Calculated properties

BeCdSe2 (space group Pmn21) | r2SCAN+D3(BJ)-ATM | ΔHf: -0.78 eV atom⁻¹
Pt2MgGa (space group P4/mmm, no. 123) | PBEsol | ΔHf: -0.73 eV atom⁻¹
Ir3Sn2Pb (space group R32, no. 155) | HSE06 | ΔHf: -0.16 eV atom⁻¹
MgZnSb2O7 (space group C2) | PBEsol+D3(BJ) (remark: doubtful: it includes the strain energy of another functional's geometry) | ΔHf: -1.63 eV atom⁻¹
LaSi2TaO8 (space group I-4, no. 82) | LDA (remark: doubtful: it includes the strain energy of another functional's geometry) | ΔHf: -3.26 eV atom⁻¹
YRhH6 (space group R-3m, no. 166) | RPA@r2SCAN | ΔHf: -0.37 eV atom⁻¹
Mo2IrZn (space group P4/mmm, no. 123) | BEEF-vdW | ΔHf: 0.04 eV atom⁻¹
SrIn5 (space group F-43m, no. 216) | LDA | ΔHf: -0.21 eV atom⁻¹
Ca6MgCd3In2 (space group I4mm, no. 107) | r2SCAN | ΔHf: -0.40 eV atom⁻¹
MgTi2Cr (space group P4/mmm, no. 123) | optB88-vdW | ΔHf: 0.04 eV atom⁻¹
TiRhPdCu (space group Pmmm, no. 47) | LDA (remark: doubtful: it includes the strain energy of another functional's geometry) | ΔHf: -0.59 eV atom⁻¹
ZrTi4MoN6 (space group P3m1, no. 156) | r2SCAN+SOC (remark: doubtful: it includes the strain energy of another functional's geometry) | ΔHf: -1.63 eV atom⁻¹